Compound & System & Functional & Remark & C_Q (e²qQ/h) of ¹¹⁵In [MHz] \\
\hline
amorphous In-Ga-Zn oxide (In:Ga:Zn = 3:2:1) & In atom (bonded to 6 O; 2.62 Å from the defect) at interstitial H (charge -1; as H on metal; nearest metals In at 1.8 Å, Ga at 1.9 Å, Ga at 2.3 Å, In at 2.6 Å and Ga at 3.7 Å) & HSE06 on r2SCAN geometries & such values missed their lab check, which had only other elements; a learned potential made the glass; usually not the lowest form at this charge; includes a lasting rearrangement of the glass & -85 \\